## Ca2SiGe3O10 (P-1, triclinic)
HISS results
remark: doubtful: it includes the strain energy of another functional's geometry
energy of mixing from CaGe2O5 and CaSi2O5 in the C2/c structure: 26.71 meV/atom

## CaSiGeO5 (C2/c, monoclinic)
AM05 results
energy of mixing from CaGe2O5 and CaSi2O5 in the C2/c structure: -36.84 meV/atom

## Ca2Si3GeO10 (P-1)
TM results
remark: doubtful: it includes the strain energy of another functional's geometry
energy of mixing from CaGe2O5 and CaSi2O5 in the C2/c structure: -13.78 meV/atom